crystal	space group	theory	result
lutetium zinc germanide (LuZnGe)	P63/mmc, #194	DFT (r2SCAN)	rms Fermi velocity 6.39 10⁵ m/s; intermediate-to-minimum plasma frequency ratio 2.0
Ca-Cd-Zn compound CaCdZn4	P-6m2, #187	DFT (r2SCAN)	rms Fermi velocity 8.74 10⁵ m/s
YFe2H	C2/m	DFT (r2SCAN)	rms Fermi velocity 3.99 10⁵ m/s; ω_p²(majority spin) − ω_p²(minority spin) 5.4 eV²
Ba-Mg-Ga compound BaMgGa	P-62m, #189	DFT (r2SCAN)	rms Fermi velocity 2.49 10⁵ m/s; intermediate-to-minimum plasma frequency ratio 1.0
ordered Zr2.5Ti0.5Te	C2, #5	DFT (r2SCAN)	rms Fermi velocity 1.51 10⁵ m/s
Ni-Cu-Be compound Ni2CuBe	Fm-3m, #225	DFT (r2SCAN)	rms Fermi velocity 6.75 10⁵ m/s
Y-Ru-Ga compound Y4RuGa	P21/m, #11	DFT (r2SCAN)	rms Fermi velocity 2.43 10⁵ m/s
barium nickel germanide (BaNi2Ge)	Pmmn, #59	DFT (r2SCAN)	rms Fermi velocity 4.37 10⁵ m/s; largest plasma frequency divided by the smallest 2.91
Fe8N	I4/mmm	DFT (r2SCAN)	rms Fermi velocity 3.18 10⁵ m/s; ω_p²(majority spin) − ω_p²(minority spin) -1.7 eV²
LiPd2Sb	Fm-3m	DFT (r2SCAN)	rms Fermi velocity 8.80 10⁵ m/s
manganese palladium telluride (MnPd2Te)	Fm-3m, #225	DFT (r2SCAN)	rms Fermi velocity 4.40 10⁵ m/s; ω_p²(majority spin) − ω_p²(minority spin) 0.0 eV²
radium zirconium sulfide (RaZr4S8)	P2/m, #10	DFT (r2SCAN)	rms Fermi velocity 4.21 10⁵ m/s; intermediate-to-minimum plasma frequency ratio 4.9